Simulation summary

When a 5-layer stack of MoS2 in AbA BcB CaC AcA CbC stacking (bottom-up stacking notation, uppercase anions) is calculated with r2SCAN+rVV10 (remark: not checked against measurements), the site-averaged electrostatic potential difference φ_2 − φ_1 (layers indexed bottom to top) is -47.1 mV, the upward e⁻ transfer (layer 1 → layer 2) is 1.69 ×10¹² cm⁻², the site-averaged electrostatic potential difference φ_3 − φ_2 (layers indexed bottom to top) is -56.5 mV, the upward e⁻ transfer (layer 2 → layer 3) is 1.78 ×10¹² cm⁻², the site-averaged electrostatic potential difference φ_4 − φ_3 (layers indexed bottom to top) is -1.3 mV and the upward e⁻ transfer (layer 3 → layer 4) is -0.05 ×10¹² cm⁻².